DFT results

RhNi5MnTa (#47), -1.6% uniaxial strain parallel to [010] by vdW-DF-C09 → net magnetization 0.5 μ_B/atom
RuBaO4 (#141) by vdW-DF-cx → net magnetization 0.0 μ_B/atom